Calculated properties

[r²SCAN with HSE06 band edges] C-type Y2O3, gold interstitial (remark: a lower state may be missing; spin-orbit coupling matters here, and is left out; less sure for a partly filled d or f shell; the carriers may be the host's own; the host's gap may be too narrow; the guest may have taken a host atom's site): (+1/-1) defect level above the top of the valence band = 3.47 eV, (+1/-1) defect level below the bottom of the conduction band = 2.18 eV
[DD-r²SCAN] β-Ga2O3 [No. 12], tellurium dopant on an oxygen site, O site surrounded by 3 Ga atoms averaging 1.91 Å away, m_tot(q = +2) = 0 μB, m_tot(q = +1) = 1 μB (remark: one charge is never the lowest (negative U)): (+2/+1) defect level above the top of the valence band = 2.91 eV, (+2/+1) defect level below the bottom of the conduction band = 2.63 eV
[DD-r²SCAN] HfZrO4 [Pc], W on Hf's site, net spin 2 μB at charge -2 and 1 μB at charge -3 (remark: one charge is never the lowest (negative U)): (-2/-3) defect level above the top of the valence band = 5.50 eV, (-2/-3) defect level below the bottom of the conduction band = 0.83 eV
[DD-RSH-CAM] rhombohedral LaAlO3, arsenic dopant on an aluminum site (remark: r2SCAN misplaces the host's 4f levels; the host's gap may be too wide): (+2/0) defect level above the top of the valence band = 4.68 eV, (+2/0) defect level below the bottom of the conduction band = 1.71 eV
[HISS] 4H-SiC [P63mc], Ga on Si's site next to a vacancy of C, on the hexagonal site of Si and the quasi-cubic site of C, net spin 1 μB at charge 0 and 0 μB at charge -1, in a metastable form at charge 0 (remark: this method missed its lab check): (0/-1) defect level above the top of the valence band = 2.85 eV, (0/-1) defect level below the bottom of the conduction band = 0.83 eV
[r²SCAN+rVV10 + SOC] Pt-doped 2H-MoS2 monolayer (free-standing) with Pt replacing Mo and a neighbouring adsorbed H atom (remark: such values missed their lab check): (+2/+1) defect level above the top of the valence band = -0.63 eV, (+2/+1) defect level below the bottom of the conduction band = 2.36 eV, (+2/+1) charge transition level relative to the vacuum level = -6.75 eV, (+1/0) defect level above the top of the valence band = 0.42 eV, (+1/0) defect level below the bottom of the conduction band = 1.31 eV, (+1/0) charge transition level relative to the vacuum level = -5.70 eV
[r2SCAN meta-GGA] wurtzite BeO, oxygen vacancy, minimum-energy configuration at every charge state (remark: not checked against measurements): (+2/+1) defect level above the top of the valence band = 3.09 eV, pressure coefficient of ε(+2/+1) − EV = -24 meV/GPa, pressure coefficient of the (+2/+1) transition level relative to the conduction band, as depth below the CBM = 74 meV/GPa
[DD-RSH-CAM] In3AlAs4 [P-43m], Cr on Al's site, an ordered alloy (remark: spin-orbit coupling matters here, and is left out; less sure for a partly filled d or f shell; this method missed its lab check): (0/-1) defect level above the top of the valence band = 0.38 eV, (0/-1) defect level below the bottom of the conduction band = 0.78 eV
[HSE06 hybrid DFT] S_W point defect in 1L Janus WSSe (2H), free-standing (remark: an unsure charge correction; such values missed their lab check): (-1/-2) defect level above the top of the valence band = 2.59 eV, (-1/-2) defect level below the bottom of the conduction band = -0.35 eV, (-1/-2) charge transition level relative to the vacuum level = -3.22 eV
[DD-RSH-CAM] C [Fd-3m], Au on C's site (remark: spin-orbit coupling matters here, and is left out; less sure for a partly filled d or f shell): (+2/+1) defect level above the top of the valence band = 0.80 eV, (+2/+1) defect level below the bottom of the conduction band = 4.76 eV, (+1/0) defect level above the top of the valence band = 1.86 eV, (+1/0) defect level below the bottom of the conduction band = 3.70 eV, (0/-1) defect level above the top of the valence band = 3.69 eV, (0/-1) defect level below the bottom of the conduction band = 1.87 eV
[G0W0@r²SCAN + r²SCAN relaxation energies] GaP, zirconium dopant on a gallium site (remark: less sure for a partly filled d or f shell; not converged with the cell's size; not checked against measurements): (+1/0) defect level above the top of the valence band = 1.50 eV
[G0W0@r²SCAN + r²SCAN relaxation energies] sinoite (Si2ON2), ruthenium dopant on a silicon site (remark: less sure for a partly filled d or f shell; an unsure finite-size correction; a charge may not be stable; the host's gap may be too narrow; not converged with the cell's size; not checked against measurements): (-2/-3) defect level above the top of the valence band = 5.66 eV
[HSE06 hybrid DFT] Ge on W's site in free-standing monolayer 2H-WSe2 (remark: such values missed their lab check): (-1/-2) defect level above the top of the valence band = 1.88 eV, (-1/-2) defect level below the bottom of the conduction band = 0.19 eV, (-1/-2) charge transition level relative to the vacuum level = -3.59 eV
[HSE06 hybrid DFT] BN [F-43m], O on N's site next to interstitial H, in its lowest form at each charge (remark: the pair may not be bound; not checked against measurements): (+2/0) defect level above the top of the valence band = 2.46 eV, pressure coefficient of ε(+2/0) − EV = -1 meV/GPa, pressure coefficient of the (+2/0) transition level relative to the conduction band, as depth below the CBM = 5 meV/GPa
[HSE06 hybrid DFT] GaN, niobium dopant on a gallium site (remark: less sure for a partly filled d or f shell; the host's gap may be too narrow): (+2/+1) defect level above the top of the valence band = 2.37 eV, (+2/+1) defect level below the bottom of the conduction band = 0.84 eV, (+1/0) defect level above the top of the valence band = 3.05 eV, (+1/0) defect level below the bottom of the conduction band = 0.17 eV
[G0W0@r²SCAN + r²SCAN relaxation energies] MgAl2O4 spinel [Fd-3m], N on O's site (remark: an unsure finite-size correction; the carriers may be the host's own; a charge may not be stable; the host's gap may be too narrow; not converged with the cell's size; not checked against measurements): (+4/+3) defect level above the top of the valence band = 0.75 eV, (+3/+2) defect level above the top of the valence band = 1.80 eV
[r²SCAN+rVV10 + SOC] an adatom of Ag on free-standing monolayer 2H-MoSe2 (remark: such values missed their lab check): (+1/0) defect level above the top of the valence band = 0.61 eV, (+1/0) defect level below the bottom of the conduction band = 0.85 eV, (+1/0) charge transition level relative to the vacuum level = -4.87 eV, (0/-1) defect level above the top of the valence band = 1.70 eV, (0/-1) defect level below the bottom of the conduction band = -0.24 eV, (0/-1) charge transition level relative to the vacuum level = -3.78 eV
[DD-RSH-CAM] zincblende AlP [No. 216], nitrogen interstitial (remark: a lower state may be missing; a charge may not be stable; this method missed its lab check): (+2/+1) defect level above the top of the valence band = 0.39 eV, (+2/+1) defect level below the bottom of the conduction band = 2.10 eV, (+1/0) defect level above the top of the valence band = 0.59 eV, (+1/0) defect level below the bottom of the conduction band = 1.90 eV
[HSE06 hybrid DFT] monoclinic HfO2 [P21/c], Al on Hf's site next to interstitial H, net spin 1 μB at charge -1 and 0 μB at charge -2, in a metastable form at charge -1 (remark: one charge is never the lowest (negative U); it has rearranged away from the named sites): (-1/-2) defect level above the top of the valence band = 2.73 eV, (-1/-2) defect level below the bottom of the conduction band = 2.99 eV
[r²SCAN with HSE06 band edges + a polaron self-interaction correction] YAG (Y3Al5O12) [Ia-3d], Na on Al's site, on the 16a site with 6 O neighbours at a mean 1.92 Å (remark: a lower state may be missing; a charge may not be stable; the host's gap may be too narrow; the carriers probably lie mostly on the host's atoms): (-1/-2) defect level above the top of the valence band = 1.83 eV, (-1/-2) defect level below the bottom of the conduction band = 4.42 eV
[r²SCAN+rVV10 on r²SCAN geometries] interstitially incorporated Co in amorphous CaMgSi2O6, averaged over cells with only the lowest-energy site of each counted (remark: not checked against measurements; a learned potential made the glass): (+3/+2) defect level above the top of the valence band = 0.45 eV, (+2/+1) defect level above the top of the valence band = 2.85 eV, (+1/0) defect level above the top of the valence band = 3.40 eV, (0/-1) defect level above the top of the valence band = 3.90 eV
[r²SCAN+rVV10] Sn on Se's site in free-standing monolayer 1T-SnSe2 (remark: the same atoms are lower as another defect; such values missed their lab check): (+2/+1) defect level above the top of the valence band = -0.10 eV, (+2/+1) defect level below the bottom of the conduction band = 1.20 eV, (+2/+1) charge transition level relative to the vacuum level = -6.43 eV
[HSE06 hybrid DFT] α-Al2O3, defect pair of the hydrogen interstitial and an oxygen interstitial, minimum-energy configuration at every charge state (remark: not checked against measurements): (+1/-1) defect level above the top of the valence band = 3.54 eV, pressure coefficient of ε(+1/-1) − EV = 5 meV/GPa, pressure coefficient of the (+1/-1) transition level relative to the conduction band, as depth below the CBM = 46 meV/GPa
[r²SCAN with HSE06 band edges + a polaron self-interaction correction] ferroelectric LiTaO3 [No. 161], zirconium dopant on a tantalum site (remark: less sure for a partly filled d or f shell; the host's gap is unsure; this method missed its lab check): (+3/0) defect level above the top of the valence band = 0.94 eV, (+3/0) defect level below the bottom of the conduction band = 4.49 eV, (0/-1) defect level above the top of the valence band = 1.04 eV, (0/-1) defect level below the bottom of the conduction band = 4.40 eV
[G0W0@r²SCAN + r²SCAN relaxation energies] orthorhombic YF3 [No. 62], germanium dopant on an yttrium site (remark: an unsure finite-size correction; the carriers may be the host's own; a charge may not be stable; the host's gap may be too narrow; not converged with the cell's size; not checked against measurements): (-2/-3) defect level above the top of the valence band = 10.69 eV
[G0W0@r²SCAN + r²SCAN+rVV10 relaxation energies] 2H-WS2 [No. 194], indium dopant on a tungsten site (remark: not converged with the cell's size; not checked against measurements): (-1/-2) defect level above the top of the valence band = 1.10 eV
[r²SCAN+rVV10 + SOC] an adatom of S on free-standing monolayer 1T-HfS2 (remark: one charge is never the lowest in HSE06 (negative U); such values missed their lab check): (+2/+1) defect level above the top of the valence band = -0.19 eV, (+2/+1) defect level below the bottom of the conduction band = 1.75 eV, (+2/+1) charge transition level relative to the vacuum level = -6.83 eV, (+1/0) defect level above the top of the valence band = -0.25 eV, (+1/0) defect level below the bottom of the conduction band = 1.82 eV, (+1/0) charge transition level relative to the vacuum level = -6.89 eV
[dielectric-dependent range-separated hybrid r²SCAN] Sn substituting for In in free-standing monolayer InSe (remark: such values missed their lab check): (+1/0) defect level above the top of the valence band = 2.16 eV, (+1/0) defect level below the bottom of the conduction band = 1.02 eV, (+1/0) charge transition level relative to the vacuum level = -4.78 eV, (0/-1) defect level above the top of the valence band = 2.63 eV, (0/-1) defect level below the bottom of the conduction band = 0.54 eV, (0/-1) charge transition level relative to the vacuum level = -4.31 eV
[DD-r²SCAN] beta-Si3N4 [No. 176], nitrogen vacancy, minimum-energy configuration at every charge state (remark: not checked against measurements): (+1/0) defect level above the top of the valence band = 3.38 eV, pressure coefficient of ε(+1/0) − EV = 5 meV/GPa, pressure coefficient of the (+1/0) transition level relative to the conduction band, as depth below the CBM = 9 meV/GPa
[r²SCAN with HSE06 band edges + a hydrogenic model with r²SCAN's band mass] rutile GeO2 [P42/mnm], interstitial Si (remark: a lower state may be missing; the host's gap may be too narrow; the carriers probably lie mostly on the host's atoms): (+2/+1) defect level above the top of the valence band = 3.67 eV, (+2/+1) defect level below the bottom of the conduction band = 0.09 eV
[r²SCAN+rVV10 with HSE06 band edges] GaSb, germanium dopant on a gallium site (remark: an unsure finite-size correction; spin-orbit coupling matters here, and is left out; this method missed its lab check): (+1/0) defect level above the top of the valence band = 0.86 eV, (+1/0) defect level below the bottom of the conduction band = 0.02 eV
[r²SCAN with HSE06 band edges] Ge, niobium on a lattice site (remark: an unsure finite-size correction; spin-orbit coupling matters here, and is left out; less sure for a partly filled d or f shell; a charge may not be stable; this method missed its lab check): (0/-1) defect level above the top of the valence band = 0.50 eV, (0/-1) defect level below the bottom of the conduction band = 0.26 eV, (-1/-2) defect level above the top of the valence band = 0.65 eV, (-1/-2) defect level below the bottom of the conduction band = 0.11 eV